First-principles data

Calculations on ordered Ga0.5Al0.5P0.5Sb0.5 in Pmm2 with HSE06@PBE yield a calculated largest eigenvalue gap in the neighborhood of the Fermi level of 0.877 eV and a calculated gap between the highest occupied and lowest unoccupied levels of 0.877 eV.